Calculated properties

compound, symmetry, system, method, remark, result, experimental value
Cd3SSeTe(0 1 0) surface, "Imm2, No. 44", 8.8 Å film, DFT (PBE), -, CBM depth below vacuum 4.3 eV, -
Li4Cd2SiGeO8, Pm, -, MACE-MPA-0 (machine-learned potential), -, formation energy per atom -2.1 eV/atom, -
In4As3P, P-43m, -, DFT (PBE), -, mass density 5.153 g/cm³; mean nearest-neighbour (NN) spacing 2.632 angstrom; lattice parameter a 6.131 angstrom; mean separation ⟨d⟩ between arsenic and its 4 closest neighbors 2.670 angstrom; mean separation ⟨d⟩ between phosphorus and its 4 closest neighbors 2.609 angstrom, -
InGaAl2O6, Cm, "Cd substituting for Al (6-fold site), 1 in 6", PBE+U, "doubtful: a missing or small moment may come from starting with too little spin, or none", net magnetic moment of the simulation cell (spin only) 0.000 Bohr magnetons; highest spin magnetic moment among all atomic sites 0.000 Bohr magnetons, -
ordered Ga0.5Al0.5N(0 1 0) surface, "Cm, No. 8", 4.8 Å film, HSE06@PBE, -, theoretical E_g (direct) 2.739 eV, -
MgTiB4, "Immm, No. 71", -, DFT (PBE), -, D(E) averaged from about 0.4 eV below to about 0.4 eV above E_F 0.257 states/eV per atom; arithmetic mean of the Voigt and Reuss shear moduli 183.4 GPa; VRH-averaged elastic modulus E 419.9 GPa; maximum phonon frequency at Γ (simulation cell) 813.5 cm-1; isotropically averaged Drude plasma energy 4.487 eV; direction-averaged ρλ 12.87 10⁻¹⁶ Ω m², -
Ta2O5(1 1 0) surface, "Cmmm, No. 65", 14.9 Å film, DFT (PBE), -, VBM depth below vacuum 6.5 eV, -
CsAgF3, I4/mcm, "(100) surface, 9.5 Å film", WC, -, D(E) averaged from about 0.2 eV below to about 0.2 eV above E_F 0.240 states/eV per atom, -
ordered Sn0.5Ge0.5TeSe, -, 2D sheet, MS2, -, E_vac − E_F 5.2 eV, -
Co4Cu(0 0 1) surface, "Immm, No. 71", 18.2 Å film, DFT (PBE), -, D(E) averaged from about 0.2 eV below to about 0.2 eV above E_F 0.992 states/eV per atom; spin polarization near E_F -69.91 %; highest spin magnetic moment among all atomic sites 1.812 Bohr magnetons, -
InLiO, "P4/mmm, No. 123", "Co substitutional on Li, 25% Co", LDA+U, -, net magnetic moment of the simulation cell (spin only) 1.312 Bohr magnetons; highest spin magnetic moment among all atomic sites 1.306 Bohr magnetons, -
MnCo(11-20) surface, "P-6m2, No. 187", 7.3 Å film, DFT (PBEsol), doubtful, E_vac − E_F 4.1 eV, -
ordered ZnTe0.5Se0.5, "P-4m2, No. 115", -, MACE-MPA-0 (machine-learned potential), -, maximum phonon frequency at Γ (simulation cell) 181.0 cm-1; enthalpy of mixing ΔH_mix from the F-43m end members ZnTe and ZnSe 27.37 meV per atom, -
ordered Ga0.8Al0.2P0.2As0.8, "Imm2, No. 44", -, r2SCAN+D4, doubtful: it includes the strain energy of another functional's geometry, formation energy per atom -0.5 eV/atom, -
rocksalt ZrC(0 0 1) surface, -, 9.3 Å film, DFT (PBEsol), -, D(E) averaged from about 0.2 eV below to about 0.2 eV above E_F 0.186 states/eV per atom, -
RbBr, "Immm, No. 71", under +3% of biaxial strain in the (110) plane, DFT (PBE), -, lattice parameter a 4.851 angstrom; cell length b 5.112 angstrom; unit cell dimension c 7.229 angstrom, -
Pb2SnTiO6(1 0 0) surface, "I4/m, No. 87", 8.5 Å film, LAK, -, theoretical E_gap 2.2 eV, -
ZrMoN2(11-20) surface, "P-6m2, No. 187", 4.4 Å film, DFT (PBEsol), -, surface energy per unit area 2.5 J m-2, -
monoclinic CoSb2(0 0 1) surface, "P21/c, No. 14", 8.6 Å film, r2SCAN meta-GGA, doubtful: it includes the strain energy of another functional's geometry, surface energy per unit area 0.9 J m-2, -
ordered Zr0.25Ti0.75Si, "Pm, No. 6", "Al substitutional on Si (site 1 of 4), 12.5% Al", r2SCAN meta-GGA, -, D(E) averaged from about 0.4 eV below to about 0.4 eV above E_F 0.397 states/eV per atom, -
HfCd, P4/nmm, -, DFT (PBE), doubtful, average band velocity magnitude at E_F 4.572 10⁵ m/s, -
ScCoSn, "Fmmm, No. 69", "Ni substitutional on Co, 12.5% Ni", DFT (PBE), -, lattice parameter a 5.465 angstrom; cell length b 8.633 angstrom; unit cell dimension c 9.177 angstrom; average nearest-neighbor distance at the 10-coordinate dopant site 2.725 angstrom; relative change in volume per atom 0.129 %, -
Cu4Al3(1 0 0) surface, "C2/m, No. 12", 8.4 Å film, PET-OMAD-S (machine-learned potential), -, surface energy per unit area 1.6 J m-2, -
RbC2N3, -, "slab model of the (100) surface, about 9 Å thick, with As for the outermost N", PBE0@PBE, -, VBM depth below vacuum 5.5 eV, -
PbCdS2, "R-3m, No. 166", "Sb substitutional on Pb, 1 in 7", DFT (PBE), doubtful: it includes the strain energy of another functional's geometry, energy of substitution 1.5 eV, -
α-Ga2O3, R-3c, "neutral Li interstitial, 40-atom cell, Ga-rich", LAK, doubtful: it includes the strain energy of another functional's geometry, formation energy E_f 2.1 eV, -
TiTaC, Imma, -, r2SCAN meta-GGA, -, D(E) averaged from about 0.4 eV below to about 0.4 eV above E_F 0.573 states/eV per atom, -
cassiterite (SnO2), -, "(1 0 0) surface, 7.1 Å film", DFT-LDA, -, theoretical E_g (direct) 1.745 eV, bulk SnO2 (P42/mnm): band gap 3.5 eV (approximate)
ordered Al0.25Ga0.75P, "P-43m, No. 215", "Sn substitutional on Ga, 1 in 12", r2SCAN+rVV10, -, energy of substitution 2.1 eV, -
ordered Ga0.4Al0.6P0.6As0.4(1 0 0) surface, "Imm2, No. 44", 7.9 Å film, PBE0@PBE, -, CBM depth below vacuum 3.6 eV, -
RhNi2Al3(0 0 1) surface, "C2/m, No. 12", 18.7 Å film, DFT (PBEsol), -, D(E) averaged from about 0.2 eV below to about 0.2 eV above E_F 0.477 states/eV per atom, -
NbP2(1 0 0) surface, "C2/m, No. 12", 15.4 Å film, DFT (PBEsol), -, surface energy per unit area 2.4 J m-2, -